Computed values

Mg3BN3 (P63/mmc), Ti substituting for Mg (3-fold site), 1 in 24 / TASK (remark: doubtful: the moment doesn't fit the electron count, so bands are partly filled on this k-mesh) / net magnetic moment of the simulation cell (spin only) 1.812 μB / largest single-site spin moment (m_max) 1.201 μB